Computed values

With r2SCAN, we obtain for Sn5Pb4Si3 in P3m1 (at 1 GPa) a change in volume of -2.202 %.